First-principles data

Q: What does MACE-MPA-0 (machine-learned potential) give for a neutral B vacancy defect (VB) (6-fold site) in iridium boride IrB₃ [P6₃/mmc] (32-atom simulation cell, Ir-rich chemical potentials)?
A: The E_form is 0.97 eV.

Q: What does HSE06 give for a neutral I vacancy defect (VI) (site 1 of 2) in sodium indium bismuth iodide NaIn₂BiI₆ [R3] (30-atom supercell, referenced to the pure elements)?
A: The E_form is 1.84 eV.